Simulation summary

When the gas-phase reaction Cu(hfac)2(NMe3) → Cu(hfac)2 + NMe3 (hfac: hexafluoroacetylacetonato) is calculated with a collision-limit estimate on ωB97M(2)//PBE0-D3(BJ) (remark: not checked against measurements), the log10 of an upper bound on the high-pressure rate constant in s⁻¹ (200 °C) is 9.0, the log10 of an upper bound on the high-pressure rate constant in s⁻¹ (300 °C) is 10.6 and the log10 of an upper bound on the high-pressure rate constant in s⁻¹ (400 °C) is 11.7.
When Mo on W's site beside a vacancy of Se in free-standing monolayer 2H-WSe2 is calculated with r2SCAN+rVV10, the most stable charge with Fermi level in mid gap is 0.00 e.
We ran LAK on r2SCAN geometries on a Ga atom (bonded to 5 O at 1.87 to 2.05 Å) in low-density amorphous structure of InGaZnO4 at 5.24 grams per cubic centimetre (sample 6, generated by quenching, no defect introduced) (remark: such values missed their lab check; a learned potential made the glass) and found that its quadrupole coupling C_Q of ⁷¹Ga is -8.3 MHz.
We ran r2SCAN+rVV10 on the reaction SnCl2(g) → SnCl2* (addition to dangling bonds; the Sn atom bridges the two sites) at the two atoms of one dimer (bare Si and bare Si) on (2×1)-reconstructed Si(001) slab with the remaining surface sites capped by H atoms (computational cell spanning 2.36 nm^2) (remark: its k-points omit Γ, so the gap may be too wide) and found that its highest occupied level of the slab (before the step, relative to vacuum) is -5.15 eV and its lowest unoccupied level of the slab (before the step, relative to vacuum) is -3.98 eV.
We ran ωB97M-V//ωB97X-D3(BJ) on gaseous Mo(CO)4(PF3) (name: tetracarbonyl(trifluorophosphine)molybdenum) (remark: not checked against measurements; far from the other functionals) and found that its adiabatic ionization energy is 7.94 eV.
We ran HSE06 on an O vacancy near the interface of amorphous HfO2 on amorphous In3GaZn2O8 (3.4 Å into the amorphous HfO2 from interface 1, at a site bonded to 3 Hf) (remark: one site in one model; this method missed its lab check) and found that its isotropic Hf-177 hyperfine coupling of the atom with the most spin (charge state +1) is 115.0 MHz.
We ran DD-PBE0 on r2SCAN geometries on an additional lanthanum atom in the amorphous Al2SiO5 matrix (q = +3, mean over supercells) (remark: not checked against measurements; a learned potential made the glass; a lower path may be missing) and found that its barrier to migrate 10 Å from its lowest site is 4.27 eV.
When a pair made of a C-on-O substitution and a Mg-on-Si substitution (C_{O}–Mg_{Si}) in α-quartz SiO2 (charge -1, spin 1/2, about C1 symmetry, nucleus: O with 1 C at 1.40 Å and 1 Si at 1.60 Å, 1.4 Å from the atom with the most spin) is calculated with DD-PBE0 on HSE06 geometries, the isotropic ¹⁷O hyperfine coupling a is -13.9 MHz, the axial ¹⁷O hyperfine coupling b (A∥ = a + 2b) is -15.8 MHz, the quadrupole coupling eQVzz/h of ¹⁷O is -9.79 MHz and the net spin on the atom (in its Voronoi cell) is 0.087 electrons.
We ran detailed balance with unit sticking on rev-vdW-DF2 on BH2F on Ru(0001) (remark: this method missed its lab check on binding energies; a bond is so stretched that an adsorbate may be little more than its pieces) and found that its log10 of the desorption rate constant in s⁻¹ (200 °C) is -7.7, its log10 of the desorption rate constant in s⁻¹ (300 °C) is -3.6 and its log10 of the desorption rate constant in s⁻¹ (400 °C) is -0.7.
We ran r2SCAN on HSE06 geometries on a pair made of a Li-on-Zn substitution and a Zn-site vacancy (Li_{Zn}–V_{Zn}) in wurtzite ZnO [P6_3mc] (charge -2, spin 1/2, about C1 symmetry, nucleus: Li with 4 O at 1.92 to 1.98 Å, part of the defect, 1.98 Å from the atom with the most spin) and found that its isotropic ⁷Li hyperfine coupling a is -3.26 MHz, its axial ⁷Li hyperfine coupling b (A∥ = a + 2b) is 2.53 MHz, its quadrupole coupling eQVzz/h of ⁷Li is -0.11 MHz and its net spin on the atom (in its Voronoi cell) is -0.004 electrons.
We ran r2SCAN+rVV10 on a free-standing (0001) film of 5 cation layers cut from layered hexagonal (P63/mmc) GaN (clean slab, indexed to a 3.3 × 3.3 × 4.7 Å bulk cell) (remark: the same calculation in HSE06 missed its lab check; the k-mesh can miss a band edge) and found that its ionisation energy (from the bulk band edge, mean of both faces) is 5.00 eV.
When complex of one oxygen vacancy and 2 hydrogen atoms near the a-Al2O3/a-InGa3Zn2O8 interface (d_int = 5.2 Å (in a-Al2O3, from interface #1)) is calculated with HISS (remark: one site in one model; one charge is only metastable; the same calculation in HSE06 missed its lab check), the transition level above valence band of amorphous InGa3Zn2O8 (+2/+1) is 6.50 eV and the transition level above valence band of amorphous InGa3Zn2O8 (+2/0) is 4.57 eV.
We ran rev-vdW-DF2 on Al-terminated RuAl(100) with subsurface interstitial N (7 N adatoms per cell (9.8 nm⁻²), the most weakly bound one moved to its preferred subsurface site no deeper than 2.15 Å while the rest remain adsorbed) and found that its largest displacement of a host atom (in the cell, from all its N atoms together) is 0.81 Å and its strain energy of the host lattice (in the cell, from all its N atoms together) is 4.98 eV.
We ran PBEsol ΔSCF on r2SCAN+rVV10 geometries on a C atom (in C2H5S; bonded to 2 H, C and S) of reacted EtSH (split into C2H5S (on Mo) and H (on Mo)) on Mo(110)-(2×1) with 0.5 ML of O in threefold hollow sites (coverage 0.89 × 10¹⁴ cm⁻²) (remark: not checked against measurements; other products may be lower) and found that its core-level C 1s binding-energy shift (relative to C bonded to 2 H, C and S in gaseous EtSH, after adding the adsorbate-free surface's work function) is -1.77 eV.
We ran r²SCAN on an O atom (bonded to 4 In; 3.52 Å from the defect) at an O vacancy holding two H (charge +2; as one H on metal and a hydroxyl; the missing O was bonded to 2 In and 2 Zn; nearest metals Zn at 1.8 Å, In at 2.1 Å, In at 2.4 Å, Zn at 3.0 Å and Ga at 3.4 Å) in a-InGaZnO (In:Ga:Zn = 1:1:2) (remark: not checked against measurements; a learned potential made the glass; without the cell's charged background, about 0.2 eV higher per unit of positive charge; with the core hole its sign may differ) and found that its initial-state O 1s binding-energy shift (relative to its element's mean in the defect-free film) is 0.18 eV and its initial-state O 1s binding-energy shift (relative to the same atom without the defect) is 0.05 eV.
We ran r2SCAN on HSE06 geometries on a pair made of a Si-on-Ga substitution and a native O interstitial (Si_{Ga}–O_{i}) in monoclinic Ga2O3 (charge 0, spin 1/2, on the Ga site with 4 O at a mean 1.84 Å, about C1 symmetry, nucleus: O with 1 Si at 1.76 Å, 2 Ga at 1.92 to 2.02 Å and 1 O at 2.01 Å, 2.01 Å from the atom with the most spin) (remark: this charge is never the stable one; the sign means little, as η is near 1) and found that its quadrupole coupling eQVzz/h of ¹⁷O is -2.15 MHz.
When Cl_S in free-standing monolayer 2H-WS2 under 4% biaxial tensile strain is calculated with r2SCAN+rVV10, the most stable charge with Fermi level in mid gap is 1 e.
When an isolated pair of neutral He and N atoms (lowest electronic state found, relative to the separate atoms) is calculated with scalar-relativistic CCSD(T) (remark: not checked against measurements), the interaction energy (0.6 Å apart) is 21.92 eV, the interaction energy (0.7 Å apart) is 12.52 eV, the interaction energy (0.8 Å apart) is 8.022 eV, the interaction energy (0.9 Å apart) is 5.854 eV, the interaction energy (1 Å apart) is 4.765 eV and the interaction energy (1.1 Å apart) is 4.169 eV.
When gaseous MoEt5 is calculated with PBE0-D3(BJ), the shortest Mo-C distance (centre to ligand) is 2.123 Å, the longest Mo-C distance (centre to ligand) is 2.154 Å, the intrinsic atomic orbital charge on the central Mo is 1.12 e and the Bader charge on the central Mo is 1.63 e.
When an O vacancy with added 2 H near the interface of orthorhombic Hf0.5Zr0.5O2(100) on amorphous SiO2 (offset 0.7 Å from interface no. 1 toward the interior of the orthorhombic Hf0.5Zr0.5O2) is calculated with HISS (remark: one site in one model; a metastable level in HSE06; the same calculation in HSE06 missed its lab check), the transition level above valence band of orthorhombic Hf0.5Zr0.5O2 (+2/+1) is 5.59 eV and the transition level above valence band of orthorhombic Hf0.5Zr0.5O2 (+1/0) is 4.37 eV.
We ran r²SCAN on an O vacancy with added H and F near the interface of amorphous SiO2 on amorphous InGaZnO4 (model 2) (0.4 Å into the amorphous SiO2 from interface 1) (remark: one site in one model; includes a wider rearrangement of the stack; its depth differs with its charge; not checked against measurements) and found that its binding energy (positive if bound) relative to a free H atom and a free F atom (charge +2 before and after) is 10.30 eV, its binding energy (positive if bound) relative to a free H atom and a free F atom (Fermi level at the VBM of amorphous InGaZnO4) is 10.30 eV, its binding energy (positive if bound) relative to a free H atom and a free F atom (Fermi level at mid-gap of amorphous InGaZnO4) is 10.28 eV and its binding energy (positive if bound) relative to a free H atom and a free F atom (Fermi level at the CBM of amorphous InGaZnO4) is 8.77 eV.
When HfCl4 adsorbed on AlN(10-10) with one NH2 on each top Al and one H on each top N (not dissociated, surface concentration 1.08E14 cm-2) is calculated with r2SCAN+rVV10, the shortest bond from adsorbate Hf to surface N is 2.33 Å, the shortest hydrogen bond (N-H···Cl, from the surface's H to the acceptor) is 2.42 Å and the largest change in Hf-Cl bond length on adsorption is 0.138 Å.
When gaseous Mo(NtBu)2Br2 (name: dibromobis(tert-butylimido)molybdenum) is calculated with ωB97X-D3(BJ), the zero-point energy is 7.008 eV.
We ran r2SCAN+rVV10 on the reaction HfCp(NMe2)3 → C11H22HfN3* + H* (by C-H scission; HfCp(NMe2)3 = (cyclopentadienyl)tris(dimethylamido)hafnium) at a full inhibitor layer of butanethiol (bound by BuSH → C4H9* + S* + ½ H2; 2.7 per nm²) on bare (110) face of tungsten (1.48 nm² periodic slab model) (remark: an unconfirmed saddle; the inhibitors move aside, over an unknown barrier) and found that its Bader charge of the reacting W atom at the transition state is 0.32 e, its Bader charge of the reacting C atom at the transition state is -0.34 e and its Bader charge of the reacting H atom at the transition state is -0.13 e.